DFT results

compound  space group  functional  result
tetragonal zinc tetraphosphide  No. 92  r²SCAN  3d orbital population per Zn atom (occupied states) 10; occupied Zn 3d band center relative to the valence band maximum -6.97 eV; 3p orbital population per P atom (occupied states) 3.6; occupied P 3p band center relative to the valence band maximum -4.24 eV
orthorhombic sodium thallide  No. 63  r²SCAN  optical reflectivity R at 450 nm 62 %; optical reflectivity R at 550 nm 68 %; optical reflectivity R at 633 nm 72 %; optical reflectivity R at 650 nm 74 %
K2Na(O2)4  P-1  r²SCAN  cell volume per atom 15.5 Å³ per atom
orthorhombic Sc6Ni2Si  No. 71  r²SCAN  ε2 at 3 eV excluding the intraband (Drude) term 12; ε2 at 5 eV excluding the intraband (Drude) term 7.5
triclinic WRh5Ir4  No. 1  r²SCAN  volume-specific absorption cross-section σ_abs/V of a small sphere in H₂O (400–700 nm) 7.1 μm²/μm³; volume-specific absorption cross-section σ_abs/V of a small sphere in H₂O (700–1350 nm) 1.9 μm²/μm³
tetragonal V5CrFe2  No. 139  r²SCAN  cell volume per atom 12.7 Å³ per atom
cubic K4ZnPu3O12  No. 229  r²SCAN+U  average QTAIM charge of K 0.86 e; average QTAIM charge of Zn 1.41 e; average QTAIM charge of Pu 2.68 e; average QTAIM charge of O -1.07 e
tetragonal BaAuAl3  No. 107  r²SCAN  average QTAIM charge of Ba 1.20 e; average QTAIM charge of Au -2.48 e; average QTAIM charge of Al 0.43 e